First-principles data

DFT-r2SCAN predicts that BaCuAgAs2 (space group I-4m2) has a real part of the dielectric function at 633 nm of 3.8 and an imaginary part of the relative permittivity at 633 nm of 13.
DFT-r2SCAN predicts that Ta2NbRh3 (space group Pmma) has a real part of the dielectric function at 633 nm of -2.6 and an imaginary part of the relative permittivity at 633 nm of 26.
DFT-r2SCAN gives Sc5Ni2Si (space group I4/mcm) a real part of the dielectric function at 633 nm of -3.2 and an imaginary part of the relative permittivity at 633 nm of 17.
DFT-r2SCAN predicts that Sr3Cu2Ga9 (space group Immm) has a real part of the dielectric function at 633 nm of -4.6 and an imaginary part of the relative permittivity at 633 nm of 24.
DFT-r2SCAN gives Ti3CoAl3Si2 (space group P-62m) a real part of the dielectric function at 633 nm of 6.1 and an imaginary part of the relative permittivity at 633 nm of 21.
DFT-r2SCAN predicts that La5Zn2Ga5 (space group C2/m) has a real part of the dielectric function at 633 nm of -0.24 and an imaginary part of the relative permittivity at 633 nm of 20.
DFT-r2SCAN predicts that La2PdPt3Sn2 (space group P3m1) has a real part of the dielectric function at 633 nm of -0.93 and an imaginary part of the relative permittivity at 633 nm of 8.5.
DFT-r2SCAN predicts that Zr4AlC2 (space group Cmcm) has a real part of the dielectric function at 633 nm of 5.6 and an imaginary part of the relative permittivity at 633 nm of 13.
DFT-r2SCAN predicts that HfCu3Si2 (space group C2/m) has a real part of the dielectric function at 633 nm of 4.6 and an imaginary part of the relative permittivity at 633 nm of 19.
DFT-r2SCAN predicts that HfTa4Mn5 (space group P4/mmm) has a real part of the dielectric function at 633 nm of 20 and an imaginary part of the relative permittivity at 633 nm of 34.
DFT-r2SCAN gives Ba3Zn3Ge2 (space group Cmcm) a real part of the dielectric function at 633 nm of 1.5 and an imaginary part of the relative permittivity at 633 nm of 15.
DFT-r2SCAN gives Hf2PdCu3 (space group P4mm) a real part of the dielectric function at 633 nm of 11 and an imaginary part of the relative permittivity at 633 nm of 18.
DFT-r2SCAN gives ScZr2TiCo2 (space group Ibam) a real part of the dielectric function at 633 nm of 6.7 and an imaginary part of the relative permittivity at 633 nm of 27.
r²SCAN+rVV10 gives La4AsSe3 (space group Cmmm) a real part of the dielectric function at 633 nm of 1.7 and an imaginary part of the relative permittivity at 633 nm of 1.8.
DFT-r2SCAN gives Nb4C2BiS (space group P-6m2) a real part of the dielectric function at 633 nm of -8.5 and an imaginary part of the relative permittivity at 633 nm of 21.
DFT-r2SCAN predicts that MgNiCuIn (space group F-43m) has a real part of the dielectric function at 633 nm of 2.9 and an imaginary part of the relative permittivity at 633 nm of 8.8.
DFT-r2SCAN predicts that VMnAl (space group I4mm) has a real part of the dielectric function at 633 nm of 9.1 and an imaginary part of the relative permittivity at 633 nm of 24.
DFT-r2SCAN gives Ti8Zn2C3N3 (space group P-3m1) a real part of the dielectric function at 633 nm of 0.73 and an imaginary part of the relative permittivity at 633 nm of 18.
DFT-r2SCAN predicts that Y2Ni4PdGa3 (space group P-4m2) has a real part of the dielectric function at 633 nm of -5.9 and an imaginary part of the relative permittivity at 633 nm of 17.
DFT-r2SCAN predicts that RuRh6Ga (space group P4/mmm) has a real part of the dielectric function at 633 nm of -31 and an imaginary part of the relative permittivity at 633 nm of 41.
DFT-r2SCAN predicts that YZr2InN (space group P4/mmm) has a real part of the dielectric function at 633 nm of 9.6 and an imaginary part of the relative permittivity at 633 nm of 20.
DFT-r2SCAN predicts that CaPdAl3 (space group P21/m) has a real part of the dielectric function at 633 nm of -7.1 and an imaginary part of the relative permittivity at 633 nm of 17.
r²SCAN+rVV10 predicts that La5ZnSe4 (space group I4/m) has a real part of the dielectric function at 633 nm of -2.1 and an imaginary part of the relative permittivity at 633 nm of 5.9.
DFT-r2SCAN predicts that Ca3Zn4Sn4 (space group Immm) has a real part of the dielectric function at 633 nm of 8.8 and an imaginary part of the relative permittivity at 633 nm of 35.
DFT-r2SCAN predicts that Cu8GaGe2 (space group Immm) has a real part of the dielectric function at 633 nm of -9.8 and an imaginary part of the relative permittivity at 633 nm of 8.2.
DFT-r2SCAN predicts that Tm2CdGe2 (space group P4/mbm) has a real part of the dielectric function at 633 nm of 9.7 and an imaginary part of the relative permittivity at 633 nm of 18.
DFT-r2SCAN gives manganese distannide (space group I4/mcm) a real part of the dielectric function at 633 nm of -14 and an imaginary part of the relative permittivity at 633 nm of 31.
DFT-r2SCAN gives BaRhSnGe (space group P4/nmm) a real part of the dielectric function at 633 nm of -6.8 and an imaginary part of the relative permittivity at 633 nm of 14.
DFT-r2SCAN gives ZrTa2Mo (space group Immm) a real part of the dielectric function at 633 nm of -1.8 and an imaginary part of the relative permittivity at 633 nm of 21.
DFT-r2SCAN predicts that Co2NiCu (space group P4mm) has a real part of the dielectric function at 633 nm of -13 and an imaginary part of the relative permittivity at 633 nm of 16.
DFT-r2SCAN predicts that RhPt4Cu3 (space group I4/mmm) has a real part of the dielectric function at 633 nm of -18 and an imaginary part of the relative permittivity at 633 nm of 26.
DFT-r2SCAN gives SrIrSi (space group Cmce) a real part of the dielectric function at 633 nm of -1.9 and an imaginary part of the relative permittivity at 633 nm of 8.8.